Task: estimate the MACE-MPA-0 (machine-learned potential) result for rock-salt sodium bromide (uniaxially strained by -1% along [001]).
Answer: energy difference ΔE with respect to the unstrained lattice 0.308 meV per atom and uniaxial stress (tension positive) -0.368 GPa